Computed values

compound & case & method & remark & Hf 4f7/2 BE (vs. E$_{vac}$ of the adsorbate-free surface, one-point calibration to experiment) [eV] \\
\hline
monoclinic HfO$_2$(001) after amination, with bridge-bonded NH$_2$ at 3.8 nm⁻² and bridge-bonded OH at 3.8 nm⁻² & surface Hf atom (bonded to 5 O and N, and to O of the adsorbate; 1.2 Å below the adsorbate-free surface's top heavy atom) beside reacted H2O (split into OH (on Hf) and H (on N)), θ = 0.95 nm⁻² & HSE06 ΔSCF on r²SCAN+rVV10 geometries & its lab check passed, but had no case like this; the surface is metastable, as it has a lower form; its calibration, in a metal, may not carry over; other products may be lower; less sure for a transition metal in a compound & 20.74 \\